First-principles data

LuSc4 [I4/mmm] by GGA-PBEsol => elastic constant C<sub>33</sub> 71.92 GPa, elastic constant C<sub>44</sub> 36.52 GPa, ω<sub>max</sub>(Γ) of the simulation cell 202.3 1/cm, ν<sub>VRH</sub> 0.286, speed of sound (longitudinal, polycrystalline) 4.243 km/s, aggregate shear-wave velocity V<sub>S</sub> 2.323 km/s
BaAg2Te2 [I4/mmm] by DSH => calculated minimum direct band gap 1.529 eV